Computed values

- K2NaCl3 in P-3m1, neutral hydrogen at an interstitial site, 24-atom cell, from the pure elements: PET-OMat-S (machine-learned potential) E_f 2.32 eV
- Mg2BiSb3O12 in Cmm2, neutral vacancy on the magnesium sublattice (site 1 of 2), 36-atom cell, from the pure elements: r2SCAN+D3(BJ)-ATM E_f 10.84 eV
- RhCuAl2 in Pmm2, neutral Rh-on-Al antisite (next to 6 Cu and 2 Rh), 24-atom cell, from the pure elements: PBEsol E_f 0.06 eV
- ZnRh2O4 in Fd-3m, neutral Rh-on-Zn antisite, 56-atom cell, from the pure elements: r2SCAN E_f 3.28 eV
- alpha-Ta2C in P-3m1, neutral hydrogen at an interstitial site, 27-atom cell, Ta-rich: MACE-MPA-0 (machine-learned potential) E_f -0.22 eV
- Ni3N in P6322, neutral vacancy on the nickel sublattice, 24-atom cell, Ni-rich: PBEsol E_f 1.01 eV
- Al5PSbAs3 in P1, neutral vacancy on the aluminum sublattice (next to 2 As and 2 P), 30-atom cell, from the pure elements: SevenNet-0+D3(BJ) (machine-learned potential) E_f 2.72 eV
- TaMoSe3Te in P3m1, neutral copper at an interstitial site, 24-atom cell, from the pure elements: r2SCAN (remark: doubtful: it includes the strain energy of another functional's geometry) E_f 0.66 eV
- BiSbSeTe2, neutral vacancy on the antimony sublattice (next to 1 Se and 5 Te) in a sheet, 20-atom cell, from the pure elements: LDA (remark: doubtful: it includes the strain energy of another functional's geometry) E_f 1.88 eV
- HfSiO4 in Cmmm, neutral Si vacancy, 24-atom cell, from the pure elements: MACE-MPA-0 (machine-learned potential) E_f 11.93 eV
- TiHfCN in P4/mmm, neutral hydrogen at an interstitial site, 32-atom cell, from the pure elements: PET-OMAD-S (machine-learned potential) E_f 1.23 eV
- MgP2Mo2O10 in P1, neutral vacancy on the phosphorus sublattice (site 1 of 2), 30-atom cell, from the pure elements: PBE E_f 1.73 eV
- RuRhGa2 in Fm-3m, neutral vacancy on the ruthenium sublattice, 32-atom cell, from the pure elements: MACE-MPA-0 (machine-learned potential) E_f 0.46 eV
- alpha-Al2O3 in R-3c, neutral O interstitial, 40-atom cell, Al-rich: PBEsol (remark: doubtful: it includes the strain energy of another functional's geometry) E_f 8.53 eV
- BaHfAl4 in R3m, neutral aluminum antisite on the hafnium site, under +1% of biaxial strain in the (111) plane, 24-atom cell, from the pure elements: MACE-MPA-0 (machine-learned potential) E_f 0.55 eV
- ordered In0.375Ga0.625N in P3m1, neutral vacancy on the gallium sublattice (site 1 of 5), 48-atom cell, from the pure elements: r2SCAN E_f 6.89 eV
- ordered Ta0.5Nb0.5Co2 in F-43m, neutral vacancy on the niobium sublattice, 24-atom cell, from the pure elements: SevenNet-l3i5 (machine-learned potential) E_f 2.42 eV
- ordered Ge0.125Si0.875 in C2/m, neutral vacancy on the silicon sublattice (site 1 of 7), 32-atom cell, Ge-rich: optB88-vdW (remark: doubtful: it includes the strain energy of another functional's geometry) E_f 3.17 eV
- ilmenite TiFeO3 in R-3, neutral iron self-interstitial, 40-atom cell, from the pure elements: PBEsol E_f 2.51 eV
- Sn3GeSe8 in C2/m, neutral Sn vacancy (site 1 of 2), 24-atom cell, from the pure elements: PET-OMAD-S (machine-learned potential) (remark: doubtful: it includes the strain energy of another functional's geometry) E_f 2.73 eV
- TaNbO5 in Pm, neutral vacancy on the tantalum sublattice, 28-atom cell, from the pure elements: vdW-DF-C09 E_f 16.94 eV
- ordered Mg2Si0.5Ge0.5 in R-3m, neutral vacancy on the silicon sublattice, under +1.6% of biaxial strain in the (0001) plane ({111} on the underlying cubic axes), 24-atom cell, from the pure elements: PBE E_f 1.92 eV
- Si3CGe2 in P3m1, neutral copper at an interstitial site, 36-atom cell, from the pure elements: PET-OMat-S (machine-learned potential) E_f -0.31 eV
- MgZn3O4 in Pm, neutral Zn vacancy (site 2 of 3), 32-atom cell, from the pure elements: PBE (remark: doubtful: it includes the strain energy of another functional's geometry) E_f 6.19 eV
- HfGeO4 in I41/a, neutral germanium antisite on the hafnium site, 24-atom cell, from the pure elements: PBEsol (remark: doubtful) E_f 8.02 eV
- Sc2InGaO6 in R3, neutral gallium antisite on the scandium site (site 1 of 2), 40-atom cell, from the pure elements: PBEsol E_f 4.37 eV
- BaCd2CSe in P3m1, neutral O interstitial, under -1% of biaxial strain in the (0001) plane (on the ordered crystal's own axes), 30-atom cell, from the pure elements: PBEsol (remark: doubtful: it includes the strain energy of another functional's geometry) E_f -3.19 eV
- Y2InN3 in P-3m1, neutral yttrium antisite on the indium site, 24-atom cell, from the pure elements: MACE-MPA-0+D3(BJ) (machine-learned potential) E_f -4.03 eV
- Mn3SeTe2 in P-3m1, neutral tellurium antisite on the manganese site (next to 6 Te), 24-atom cell, from the pure elements: LDA (remark: doubtful: it includes the strain energy of another functional's geometry) E_f 0.08 eV
- W2MoSi6 in C222, neutral vacancy on the tungsten sublattice, 36-atom cell, from the pure elements: MACE-MPA-0 (machine-learned potential) E_f 2.26 eV
- Mg3Sn in Pm-3m, neutral magnesium antisite on the tin site, 32-atom cell, Sn-rich: LAK (remark: doubtful: it includes the strain energy of another functional's geometry) E_f 0.44 eV
- B6P in R-3m, neutral vacancy on the phosphorus sublattice, 28-atom cell, P-rich: r2SCAN (remark: doubtful: it includes the strain energy of another functional's geometry) E_f 6.64 eV